## La3CoGa10 (Pmmm)
DFT-r2SCAN results
average atomic basin volume of lanthanum from Bader analysis: 23.2 Å³
average atomic basin volume of cobalt from Bader analysis: 14.8 Å³
average atomic basin volume of gallium from Bader analysis: 20.1 Å³

## LiPaTiS4 (Imma)
DFT-HSE06 results
theoretical bandgap: 0.42 eV

## monoclinic MoRh6Ir2 (C2/m, monoclinic)
DFT-r2SCAN results
DOS at the Fermi level (SOC included): 0.91 per eV per atom

## CrMnB4 (Immm)
DFT-r2SCAN results
unscreened plasma frequency: 3.50 eV
RMS Fermi velocity: 3.65 ×10⁵ m/s
ρ_0λ product: 15.9 ×10⁻¹⁶ Ω m²
ω_p,min: 3.35 eV
maximum plasma energy ħω_p: 3.65 eV
product of resistivity and electron mean free path along the most favourable axis: 15.1 ×10⁻¹⁶ Ω m²